DFT results

Ge2SnTe3 [Cm], (010) facet, 6.4 Å slab
functional: HSE03
calculated band gap: 0.73 eV

TiVFe2 intermetallic [P4/mmm], Sc dopant on a Ti site, 12.5% Sc doping, +1% biaxial strain in the (001) plane
functional: DFT-PBEsol
D(E) averaged from about 0.4 eV below to about 0.4 eV above EF: 0.896 states/eV per atom
spin polarization near EF: 35.09 %
M_tot per cell: 4.849 μ_B
largest single-site spin moment (m_max): 0.533 μ_B

Pb2SSe [R-3m], (11-20) facet, 10.8 Å slab
functional: SCAN
remark: doubtful: it includes the strain energy of another functional's geometry
surface formation energy: 0.50 J/m²

WZrSi2 [Pmc21], (010) surface, 20.0 Å film
functional: DFT-PBE
D(E) averaged from about 0.2 eV below to about 0.2 eV above EF: 0.674 states/eV per atom

NiCoSi4 (nickel cobalt silicide) [R-3m], neutral Co vacancy defect, calculated in a cell of 24 atoms
functional: DFT-PBE
mean radial shift ⟨Δr⟩ of the defect's first neighbours (negative if inward): -0.050 Å
displacement d_max of the most displaced host atom: 0.141 Å

V12CdHgGe2 [Fm-3]
functional: DFT-PBE
remark: doubtful
D(E) averaged from about 0.4 eV below to about 0.4 eV above EF: 1.379 states/eV per atom

C2NTa3 [R32]
functional: DFT (r2SCAN)
density ρ: 14.33 g/cc
average nearest-neighbour interatomic distance: 2.250 Å
a: 5.209 Å
cell parameter along the c axis: 8.594 Å
mean N–neighbor distance (6 nearest neighbors): 2.250 Å
mean C–neighbor distance (6 nearest neighbors): 2.251 Å

HfNiAl intermetallic [P-62m]
functional: DFT (LDA)
remark: doubtful: it includes the strain energy of another functional's geometry
ΔEf: -0.67 eV atom⁻¹